Computed values

compound & system & functional & mean Bader charge of Mg [e] \\
\hline
Mg/Ge co-substituted wurtzite AlN with cation-site fractions of 16.7% Mg and 16.7% Ge & zero pressure, one Al32Mg8Ge8N48 SQS & r2SCAN+rVV10 & 1.70 \\